Calculated properties

r2SCAN run on Mg2SeS (P-4m2, no. 115) finished: ΔH_f = -1.55 eV atom⁻¹